Computed values

When the reaction Si-C + H2 → Si-H + H-C of one molecule with one Si-C bond in hydrogenated amorphous silicon carbide (a-SiC:H, 42 at.% H, Si₄₀C₄₄H₆₀ cell) (at one 2.1 Å bond picked for a low product, with the attacked Si bonded to 4 C, and the leaving C to 4 Si at angles of 98°, 109° and 128° to the bond) is calculated with r2SCAN on r2SCAN+rVV10 geometries (remark: not checked against measurements; the glass is a bond-switching model), the pre-reactive complex energy relative to the separated reactants (free molecule and empty glass) is 1.01 eV.

We ran PBE0-D4//rev-vdW-DF2 on solid Ti(C5H5)(NMe2)2Cl (P21/c phase, molecular solid, 4 formula units in each primitive cell) (remark: the same calculation in rev-vdW-DF2 missed its lab check on differences between like compounds) and found that its ΔE_sub (static, no vibrations) is 86.5 kJ/mol, its Δ_subH at 298 K is 81.6 kJ/mol and its D4 London dispersion contribution to the sublimation energy (no vibrations) is 83.7 kJ/mol.